Computed values

HSE06 gives Lu on Hf's site next to Ta on Hf's site in monoclinic HfO2 (P21/c) (charge +1, spin 1/2, about C1 symmetry, nucleus: Hf with 7 O at 2.06 to 2.18 Å, 2.16 Å from the atom with the most spin) (remark: the isotropic part lacks core polarization) a ¹⁷⁷Hf principal hyperfine coupling constant (smallest in magnitude) of -15.5 MHz, a ¹⁷⁷Hf A-tensor eigenvalue of intermediate magnitude of -16.6 MHz and a ¹⁷⁷Hf HFC principal value A$_{ii}$ (greatest in magnitude) of -18.2 MHz.
ωB97M-V//r2SCAN+rVV10 predicts that HfCp(NMe2)3 adsorbed on bare GaN(10-10) (intact molecule, surface coverage 0.55 nm^-2) (remark: not checked against measurements; partly dissociated, with a bond stretched by over 18%; at best metastable, as a reacted form is lower in r2SCAN+rVV10) has an adsorption energy E$_{ads}$ (negative = exothermic) of -4.00 eV.
r2SCAN predicts that the $\mathrm{Sn_{Si}}$–$\mathrm{Te_{Si}}$ center in Si (net magnetization 0 μB (q = +2), 1 μB (q = +1)) (remark: depends on the cell's size; such values missed their lab check) has a luminescence band width at 0 K for capture of an electron by the defect with charge +2 of 0.05 eV and an emission linewidth at 0 K for hole capture by the +1 charge state of 0.06 eV.
r2SCAN+rVV10 gives the reaction GaCl(g) + H* → GaHCl* (insertion in a surface bond) at a surface N atom on AlN(000-1) under H coverage (H on 75% of the outermost-layer atoms, 1.00 nm² cell) a Δμ$_z$ per cell at the TS relative to the surface before reaction (z along the outward normal) of -0.49 e Å and a change in the supercell dipole normal to the surface (positive outward), products adsorbed vs. before the step of -0.67 e Å.
harmonic transition-state theory on optB88-vdW//rev-vdW-DF2 gives the reaction HCOOH* → HCO* + OH* on Ru(0001) precovered with 2.9 tmm per nm² (1.02 nm² cell, tmm: trimethylenemethane) (remark: the same calculation in rev-vdW-DF2 missed its lab check on clean surfaces' barriers) a log10 of the forward rate constant in s⁻¹ at 200 °C of 11.4, a log10 of the forward rate constant in s⁻¹ at 300 °C of 11.8 and a log10 of the forward rate constant in s⁻¹ at 400 °C of 12.0.
harmonic transition-state theory on RPBE//rev-vdW-DF2 predicts that the AlI* → Al* + I* step on Al/Rh-terminated RhAl(110) carrying a preadsorbed phosphorus density of 7.9 per nm² (simulation cell of 1.01 nm² in the surface plane) (remark: the surface itself rearranges; the layer rearranges into a lower form than its reference; the layer has a lower arrangement that the search missed; counts from the reactant's rearranged layer; the search may have missed a lower arrangement of the layer) has a log10 of the forward rate constant in s⁻¹ at 200 °C of -2.9, a log10 of the forward rate constant in s⁻¹ at 300 °C of -0.2 and a log10 of the forward rate constant in s⁻¹ at 400 °C of 1.6.
r2SCAN gives a Zn atom (bonded to 4 O; 3.58 Å from the defect) at an O vacancy with one H 2.7 Å away (charge -1; as H on metal; the missing O was bonded to 1 In, 1 Ga and 1 Zn; the metals nearest to the vacant site are In at 1.3 Å, Ga at 1.6 Å, Zn at 2.7 Å, In at 3.1 Å and Ga at 3.4 Å) in amorphous InGaZnO$_4$ cooled from the melt at 270 K/ps (remark: not checked against measurements; a learned potential made the glass; metals trap two of the electrons, and in HSE06 such forms are almost never as stable as charge +1; without the cell's charged background, about 0.2 eV higher per unit of positive charge; with the core hole its sign may differ) an initial-state ΔBE(Zn 1s) vs. the Zn mean in the defect-free film of -0.04 eV and a Zn 1s binding energy shift in the initial-state approximation, relative to the same atom without the defect of -0.01 eV.
r2SCAN gives the $\mathrm{Mg_{Si}}$–$\mathrm{S_{C}}$ center in 4H-SiC (lowest-energy configuration for each charge state) (remark: not checked against measurements) a (+1/0) thermodynamic transition level above the valence band edge of 0.24 eV, a rate of change with pressure of E$_T$ − E$_V$ for the (+1/0) level of 1 meV/GPa and a d(E$_C$ − E$_T$)/dp, +1/0 level of 2 meV/GPa.